Calculated properties

NbP2 in C2/m, ε_biax = +0.5% in the (001) plane by DFT (r2SCAN) => largest P–ligand distance in the first coordination shell 2.916 Å, out-of-plane strain normal to (001) -0.326 %
wurtzite-derived Zn2PN3, uniaxial strain ε = +1% along [100] by DFT (r2SCAN) => largest P–ligand distance in the first coordination shell 1.722 Å, average transverse strain -0.255 %
Zn2Si2PAs3 in C2, ε_biax = +2% in the (001) plane by DFT (r2SCAN) => largest P–ligand distance in the first coordination shell 2.387 Å, out-of-plane strain normal to (001) -1.313 %
InAl7N5AsP2 in Pm, uniaxial strain ε = +1% along [010] by DFT (r2SCAN) => largest P–ligand distance in the first coordination shell 2.404 Å
C4F12P2 in P-1, at a pressure of 0.5 GPa by r2SCAN+D3(BJ) => largest P–ligand distance in the first coordination shell 1.912 Å, ΔV/V0 -4.432 %
Al3P2As in C222 by DFT (r2SCAN) => largest P–ligand distance in the first coordination shell 2.386 Å
In4AlP4Sb in Imm2, uniaxial strain ε = +1.5% along [010] by hybrid DFT (HSE06) => largest P–ligand distance in the first coordination shell 2.580 Å, average transverse strain -0.415 %
Nb4AsP3 in C2, +0.75% biaxial strain in the (001) plane by DFT (r2SCAN) => largest P–ligand distance in the first coordination shell 2.595 Å, out-of-plane strain normal to (001) -0.320 %
cristobalite-type PNO in I212121, uniaxial strain ε = -0.8% along [100] by DFT (r2SCAN) => largest P–ligand distance in the first coordination shell 1.595 Å, average transverse strain 0.028 %
NiSi2P3 in Imm2, +3% uniaxial strain along [100] by DFT (r2SCAN) => largest P–ligand distance in the first coordination shell 2.282 Å, average transverse strain -0.770 %
OsSi4P4 in P1, uniaxial strain ε = -3% along [010] by DFT (r2SCAN) => largest P–ligand distance in the first coordination shell 2.425 Å, average transverse strain 0.705 %
Ru3As7P5 in P1, uniaxial strain ε = +2% along [010] by DFT (r2SCAN) => largest P–ligand distance in the first coordination shell 2.446 Å, average transverse strain -0.487 %
In3AlP2As2 in Amm2, uniaxial strain ε = +0.5% along [001] by hybrid DFT (HSE06) => largest P–ligand distance in the first coordination shell 2.593 Å, average transverse strain -0.170 %
Cs3RbAu2P2 in Pm, -3% biaxial strain in the (001) plane by DFT (r2SCAN) => largest P–ligand distance in the first coordination shell 2.402 Å
Ag2VPO6 in C2/m, at a pressure of 6 GPa by DFT (r2SCAN) => largest P–ligand distance in the first coordination shell 1.539 Å, ΔV/V0 -6.813 %
InGa3P2Sb2 in Pm, -1.5% uniaxial strain along [100] by DFT (r2SCAN) => largest P–ligand distance in the first coordination shell 2.518 Å, average transverse strain 0.254 %
ordered AlP0.75Sb0.25 in Amm2, uniaxial strain ε = -3.6% along [100] by DFT (r2SCAN) => largest P–ligand distance in the first coordination shell 2.451 Å, average transverse strain 0.848 %
HgP2 in Pna21, uniaxial strain ε = -0.75% along [001] by DFT (r2SCAN) => largest P–ligand distance in the first coordination shell 2.562 Å, average transverse strain 0.231 %
Ga3AlP2Sb2 in Cmm2 by hybrid DFT (HSE06) => largest P–ligand distance in the first coordination shell 2.432 Å
ordered NbAs0.125P0.875 in Cmm2, at a pressure of 12 GPa by DFT (r2SCAN) => largest P–ligand distance in the first coordination shell 2.520 Å, ΔV/V0 -5.460 %
Ga2Al2N3P in Cmm2, ε_biax = +0.5% in the (001) plane by DFT (r2SCAN) => largest P–ligand distance in the first coordination shell 2.226 Å, out-of-plane strain normal to (001) -0.552 %
InGa2P3 in Cmc21, ε_biax = -2.4% in the (100) plane by DFT (r2SCAN) => largest P–ligand distance in the first coordination shell 2.519 Å, out-of-plane strain normal to (100) 1.627 %
GaAl2P3 in Imm2, at a pressure of 2 GPa by DFT (r2SCAN) => largest P–ligand distance in the first coordination shell 2.351 Å, ΔV/V0 -2.099 %
Ga3Al2N4P in Cm, ε_biax = +2% in the (010) plane by DFT (r2SCAN) => largest P–ligand distance in the first coordination shell 2.306 Å, out-of-plane strain normal to (010) -0.935 %
YPSe4 in P-1, at a pressure of 1.5 GPa by HSE06+D3 => largest P–ligand distance in the first coordination shell 2.217 Å, ΔV/V0 -7.713 %
In2Al3GaAs4P2 in Cm, at a pressure of 2 GPa by hybrid DFT (HSE06) => largest P–ligand distance in the first coordination shell 2.536 Å, ΔV/V0 -2.583 %
Rb2PdAsP in P21/m, ε_biax = -2.4% in the (001) plane by DFT (r2SCAN) => largest P–ligand distance in the first coordination shell 2.404 Å, out-of-plane strain normal to (001) 2.816 %
AlBP2 in Pmn21, uniaxial strain ε = +1.6% along [001] by DFT (r2SCAN) => largest P–ligand distance in the first coordination shell 2.092 Å, average transverse strain -0.198 %
AgCu2PS4 in Pmn21, ε_biax = -1.6% in the (001) plane by DFT (r2SCAN) => largest P–ligand distance in the first coordination shell 2.071 Å, out-of-plane strain normal to (001) 1.219 %
GaAlB2P4 in Amm2 by hybrid DFT (HSE06) => largest P–ligand distance in the first coordination shell 2.308 Å
In3AlPAs3 in Pmm2, at 4 GPa by hybrid DFT (HSE06) => largest P–ligand distance in the first coordination shell 2.527 Å, ΔV/V0 -5.292 %
In2Al3As3P2 in Imm2, at a pressure of 6 GPa by DFT (r2SCAN) => largest P–ligand distance in the first coordination shell 2.482 Å, ΔV/V0 -6.805 %